CaPdO₃ (space group Imma); r²SCAN; ⟨q_Bader⟩(Ca): 1.61 e; ⟨q_Bader⟩(Pd): 1.48 e; ⟨q_Bader⟩(O): -1.03 e
LaAuZn (space group Pnma); r²SCAN; real part of the relative permittivity at 633 nm: -9.8; ε_2 at 633 nm: 14
RbK₂MgCl₅ (space group Immm); r2SCAN+rVV10; magnitude of e²qQ/h at the K site: 1.87 MHz; highest-frequency K NQR line: 0.944 MHz; V_zz at the Mg nucleus: 0.162 ×10²¹ V/m²; EFG asymmetry (Mg): 0.77; magnitude of e²qQ/h at the Mg site: 0.778 MHz; highest-frequency Mg NQR line: 0.214 MHz
ZrIrSn (space group P6̄2m); r²SCAN; imaginary part of the interband dielectric function at 3 eV: 20; imaginary part of the interband dielectric function at 5 eV: 11